Computed values

optB88-vdW//r²SCAN+rVV10 run on pristine Mo(110), Mo(C6H6)2 adsorbed on a full inhibitor layer of butanethiol (bound by BuSH → C4H9S* + ½ H2; 5.9 per nm²), less one molecule per cell,, in-plane cell area 1.54 nm² (remark: not checked against measurements; a structure isn't fully relaxed) finished: molecular ΔE_ads (negative for binding) = -0.75 eV
ωB97M-V//r²SCAN+rVV10 run on amorphous SiO2 with 4.1 OH/nm², bis(acetylacetonato)dicarbonylruthenium adsorbed on a full inhibitor layer of (dimethylamino)trimethylsilane (bound by SiMe3(NMe2) + H* → SiC3H9* + C2H7N; 2.8 per nm²), less one molecule per cell,, in-plane cell area 1.45 nm² (remark: not checked against measurements; crowded by its periodic images; one patch of a glass that a learned potential made; the slab has a lower form) finished: molecular ΔE_ads (negative for binding) = -0.84 eV
r²SCAN+rVV10 run on NH2/NH-terminated amorphous Si3N4 (4.3 NH2/nm², 4.3 NH/nm²), MoCl5 adsorbed on a full inhibitor layer of butanoic acid (bound by nPrCOOH + NH2* → C4H7O2* + NH3; 4.3 per nm²), less one molecule per cell,, in-plane cell area 1.16 nm² (remark: not checked against measurements; one patch of a glass that a learned potential made; the slab has a lower form) finished: molecular ΔE_ads (negative for binding) = -1.01 eV
optB88-vdW//r²SCAN+rVV10 run on amorphous Al2O3 with 7.2 OH/nm², Mo(CO)6 adsorbed on a full inhibitor layer of benzenethiol (bound by PhSH + OH* → C6H5S* + H2O; 2.7 per nm²), in-plane cell area 1.11 nm² (remark: not checked against measurements; one patch of a glass that a learned potential made; the slab has a lower form) finished: molecular ΔE_ads (negative for binding) = -1.08 eV
r²SCAN+rVV10 run on pristine TiN(100), (cyclopentadienyl)indium adsorbed, in-plane cell area 1.16 nm² (remark: not checked against measurements; its electronic state is in doubt) finished: molecular ΔE_ads (negative for binding) = -0.78 eV
rev-vdW-DF2//r²SCAN+rVV10 run on pristine W(110), (cyclopentadienyl)tris(dimethylamido)hafnium adsorbed on a full inhibitor layer of hexafluoroacetylacetone (enol) (bound by Hhfac → C5HO2F6* + ½ H2; 2.0 per nm²), in-plane cell area 1.48 nm² (remark: not checked against measurements) finished: molecular ΔE_ads (negative for binding) = -0.82 eV
r²SCAN+rVV10 run on bare Ru(0001), pentakis(dimethylamido)tantalum adsorbed on a full inhibitor layer of bis(dimethylamino)dimethylsilane (bound by SiMe2(NMe2)2 → SiC6H17N2* + ½ H2; 1.9 per nm²), less one molecule per cell,, 1.57 nm² cell (remark: not checked against measurements) finished: molecular ΔE_ads (negative for binding) = -1.26 eV
r²SCAN+rVV10 run on amorphous TiO2 with 4.1 OH/nm², tetrakis(dimethylamido)hafnium adsorbed on a full inhibitor layer of ethanol (bound by EtOH + OH* → C2H5O* + H2O; 4.1 per nm²), less one molecule per cell,, in-plane cell area 1.46 nm² (remark: not checked against measurements; one patch of a glass that a learned potential made) finished: molecular ΔE_ads (negative for binding) = -1.78 eV